Computed values

Formula & Symmetry & Method & Result & experiment \\
\hline
CsLaTe2 & R-3m, No. 166 & r2SCAN+rVV10 & ρ 5.10 g cm⁻³; E_hull (compound itself excluded from the hull) -110 meV/atom; cohesive energy 4.26 eV/atom & - \\
LiHfPd & P4/nmm, No. 129 & r2SCAN & ρ 9.47 g cm⁻³; E_hull (compound itself excluded from the hull) 91 meV/atom; cohesive energy 4.44 eV/atom; density of states at the Fermi energy 0.47 per eV per atom & - \\
YPdAu & I4mm, No. 107 & r2SCAN & ρ 10.84 g cm⁻³; cohesive energy 4.76 eV/atom; density of states at the Fermi energy 0.48 per eV per atom & - \\
Pr2O2Te & I4/mmm, No. 139 & r2SCAN & ρ 6.68 g cm⁻³; E_hull (compound itself excluded from the hull) -182 meV/atom & - \\
Na7O3(OH) & P4/nmm & r2SCAN+rVV10 & ρ 2.33 g cm⁻³; E_hull (compound itself excluded from the hull) 25 meV/atom; cohesive energy 3.19 eV/atom & - \\
Ir7As5Te3Se8 & R3, No. 146 & r2SCAN+rVV10 & ρ 10.21 g cm⁻³; E_hull (compound itself excluded from the hull) 19 meV/atom; cohesive energy 4.74 eV/atom & - \\
CsMgScS3 & Cmcm & r2SCAN+rVV10 & ρ 3.20 g cm⁻³; E_hull (compound itself excluded from the hull) 36 meV/atom; cohesive energy 4.54 eV/atom & - \\
CoB & I41/amd, No. 141 & r2SCAN & ρ 7.55 g cm⁻³; E_hull (compound itself excluded from the hull) 36 meV/atom; cohesive energy 5.71 eV/atom; density of states at the Fermi energy 0.38 per eV per atom & CoB (Pnma): density = 7.25 g/cm³ (single crystal, 291 K, specific gravity) \\
Ba2ZnHfGeO3 & P4/nmm, No. 129 & PBEsol & ρ 7.53 g cm⁻³; E_hull (compound itself excluded from the hull) 80 meV/atom; density of states at the Fermi energy 0.09 per eV per atom & - \\
TiMoB2 & Amm2, No. 38 & r2SCAN & ρ 6.70 g cm⁻³; E_hull (compound itself excluded from the hull) -16 meV/atom; cohesive energy 6.54 eV/atom; density of states at the Fermi energy 0.17 per eV per atom & - \\
Mg3Ti2H & Cmcm, No. 63 & r2SCAN & ρ 2.76 g cm⁻³; E_hull (compound itself excluded from the hull) 90 meV/atom; cohesive energy 2.85 eV/atom; density of states at the Fermi energy 0.48 per eV per atom & - \\
Ti3Pd2AuBN2 & P3m1, No. 156 & r2SCAN & ρ 9.16 g cm⁻³; E_hull (compound itself excluded from the hull) 98 meV/atom; cohesive energy 5.71 eV/atom; density of states at the Fermi energy 0.41 per eV per atom & - \\
Zn2GaSbN4 & Pna21 & r2SCAN+rVV10 & ρ 6.37 g cm⁻³; E_hull (compound itself excluded from the hull) 3 meV/atom; cohesive energy 3.77 eV/atom & - \\
Fe8B2Sb & P422, No. 89 & r2SCAN & ρ 7.50 g cm⁻³; E_hull (compound itself excluded from the hull) 174 meV/atom; cohesive energy 4.71 eV/atom; density of states at the Fermi energy 0.52 per eV per atom & - \\
LaCo4AlO3N & P4mm, No. 99 & r2SCAN & ρ 6.78 g cm⁻³; cohesive energy 5.41 eV/atom; density of states at the Fermi energy 0.231 per eV per atom & - \\
CaScHf2N4 & R-3m, No. 166 & r2SCAN & ρ 8.48 g cm⁻³; E_hull (compound itself excluded from the hull) -6 meV/atom; cohesive energy 6.72 eV/atom; density of states at the Fermi energy 0.15 per eV per atom & - \\